At the PET-MAD-S 1.6 (machine-learned potential) level, InTe [P63/mmc] shows a formation energy per atom of -0.30 eV atom⁻¹. In the lab, InTe (I4/mcm) shows a formation enthalpy of -17.2 kcal/mol (298 K).
According to DFT-PBE, La2Si3N4O3 [P-421m] (remark: without LO-TO splitting) has a highest-frequency Γ mode without LO–TO splitting of 986 1/cm.
According to DFT-PBEsol, Ga2Se3 [P6122] has a volumetric mass density of 5.077 g/cm^3, an average nearest-neighbour interatomic distance of 2.389 angstrom, a lattice parameter a of 6.671 angstrom, a unit-cell edge length c of 19.16 angstrom and an avg. 1NN shell distance (Ga site) of 2.535 angstrom.
At the DFT-PBEsol level, hafnium tungsten oxide (HfWO₅) [Pmn2₁, orthorhombic] ((010) in-plane biaxial strain of +0.5%) shows a V/N of 14.2 Å³ per atom.